First-principles data

We ran DFT (r2SCAN) on Cu11Al9 (space group P2/m) and found that its energy of formation is -0.23 eV/atom. Experimentally, CrI3 (hexagonal) has a formation enthalpy of -205 kJ/mol (298 K). We ran r2SCAN+U+rVV10 on monoclinic CrI3 and found that its energy of formation is -0.57 eV/atom. When Nd2Fe2Si2C (space group C2/m, no. 12) is calculated with DFT (r2SCAN), the energy of formation is -0.54 eV/atom. When PdPb2 (space group I4/mcm) is calculated with DFT (r2SCAN), the energy of formation is -0.22 eV/atom. When Bi3WO7 (space group C2, no. 5) is calculated with r2SCAN+U, the energy of formation is -1.63 eV/atom. We ran DFT (r2SCAN) on Mg8RhIr2 (space group Immm, no. 71) and found that its energy of formation is -0.33 eV/atom. When Y10NiSi5 (space group Fmm2, no. 42) is calculated with DFT (r2SCAN), the energy of formation is -0.66 eV/atom. We ran r2SCAN+U on ZnMnGe2O6 (space group P21/c, no. 14) and found that its energy of formation is -1.91 eV/atom.